zinc-blende InAs (space group F-43m), Sb substituting for In, 1 in 16 by vdW-DF3-opt1 (remark: doubtful: it includes the strain energy of another functional's geometry) => substitutional energy 1.6 eV
AgIn5 (space group Cmmm) by DFT-LDA (remark: doubtful: it includes the strain energy of another functional's geometry) => formation energy per atom 0.0 eV per atom